Computed values

formula	system	functional	remark	energy of the equally strained crystal that it was cut from relative to the bulk monoclinic (P21/c) phase without strain [meV per cation]
isolated slab with 6 metal-atom layers built from bulk non-polar Pbcn Hf0.5Zr0.5O2 in the (100) orientation	indexing basis (a, b, c) = (4.9, 5.7, 5.2) Å, interleaved Hf and Zr planes, ε∥ = -1.5% (biaxial), both faces bare	one-shot HSE06 on r²SCAN+rVV10 orbitals and geometries	not checked against measurements	97.2
unsupported (111) nanosheet comprising 5 cationic layers of c-ZrO2 (Fm-3m)	at -1.5% biaxial strain, bare, held to its symmetry	PBEsol on r²SCAN+rVV10 geometries	not checked against measurements	151.8
slab model of the orthorhombic Pca21 HfO2 (010) surface (free-standing, 6 cation layers)	polar direction c, strained +1.5% along both in-plane directions, no surface passivation	r²SCAN+rVV10	not checked against measurements	64.2